Na2AuP in #63 / PET-OMAD-S (machine-learned potential) / formation energy: -0.45 eV/atom
KClF4 (potassium tetrafluorochlorate) in #140 / PBEsol / formation energy: -1.53 eV/atom
Co2PdNiGe4 in #6 / rSCAN (remark: doubtful: it includes the strain energy of another functional's geometry) / formation energy: -0.22 eV/atom
KAs4O6I in #191 / PBEsol / formation energy: -1.34 eV/atom
CuWSe4 in #2 / PBE / formation energy: -0.09 eV/atom
Co4SiGe in #187 / WC (remark: doubtful: it includes the strain energy of another functional's geometry) / formation energy: -0.28 eV/atom
HfMo2IrO8 in #12 / RPBE (remark: doubtful: it includes the strain energy of another functional's geometry) / formation energy: -1.79 eV/atom
ScInN2 in #65 / PET-OMat-S (machine-learned potential) / formation energy: -0.80 eV/atom
NbTiO4 in #31 / LAK (remark: doubtful: it includes the strain energy of another functional's geometry) / formation energy: -3.14 eV/atom
B3Al2Sb5 in #5 / MACE-MPA-0 (machine-learned potential) / formation energy: 0.25 eV/atom
MgB2Br8 in P-3m1 / PBE+D3(BJ) / formation energy: -0.76 eV/atom
Cs2CdHgCl6 in #225 / PET-MAD-S 1.6 (machine-learned potential) / formation energy: -1.62 eV/atom
SnGeSiS6 in Cc / SCAN (remark: doubtful: it includes the strain energy of another functional's geometry) / formation energy: -0.48 eV/atom
Sn6C5Ge in #157 / MACE-MPA-0 (machine-learned potential) / formation energy: 0.70 eV/atom
Hf3CrN4 in #12 / r2SCAN (remark: doubtful: it includes the strain energy of another functional's geometry) / formation energy: -1.54 eV/atom
SrCaF4 in #166 / PW91 (remark: doubtful: it includes the strain energy of another functional's geometry) / formation energy: -3.97 eV/atom
MoSSe, atomically thin sheet / PET-MAD-S 1.6 (machine-learned potential) / formation energy: -0.86 eV/atom
Na6S2O8FCl in Fm-3m / PBEsol / formation energy: -1.98 eV/atom
ZrTiO4 (zirconium titanate) in #115 / LAK (remark: doubtful: it includes the strain energy of another functional's geometry) / formation energy: -3.48 eV/atom; vs experiment: ZrTiO4 (Pbcn): formation enthalpy -2024.1 kJ/mol (298 K)
MoLi7 in Fm-3m / PBEsol / formation energy: 0.41 eV/atom
TaW2CN2 in #38 / PET-OMat-S (machine-learned potential) / formation energy: -0.45 eV/atom
HfZrO4 (HZO) in #115 / PBE / formation energy: -3.43 eV/atom
Cd3SSeTe in #8 / LDA (remark: doubtful: it includes the strain energy of another functional's geometry) / formation energy: -0.46 eV/atom
Ge3Si2C in #156 / AM05 / formation energy: 0.41 eV/atom
Ga4ISe2S in #8 / PBE / formation energy: -0.33 eV/atom
VWO5 in I4mm / PBE / formation energy: -2.12 eV/atom
RuCoSi4 in P4/mmm / PBEsol / formation energy: -0.44 eV/atom
PbRuO3 in Pm-3m / PBEsol / formation energy: -0.97 eV/atom
ZrFeH2 in Cmmm / MACE-MPA-0 (machine-learned potential) / formation energy: -0.27 eV/atom
rocksalt lead selenide in #225, started as R3m / r²SCAN+rVV10+SOC / formation energy: -0.57 eV/atom; vs experiment: formation enthalpy -100 kJ/mol (clausthalite, 298.15 K)
L12 Mg3Sn / PET-MAD-S 1.6 (machine-learned potential) / formation energy: -0.15 eV/atom
Li2Co3NbO8 in #166 / PBEsol / formation energy: -1.77 eV/atom